DFT results

When CoAgCuPd (space group P3m1) is calculated with DFT-PBE, the magnetic moment is 0.51 Bohr magnetons per atom.
When Sn2Ge3Si7 (space group P3m1) is calculated with DFT-PBEsol, the density of electronic states g(E) within roughly 0.4 eV on either side of the Fermi level is 0.131 states/eV per atom.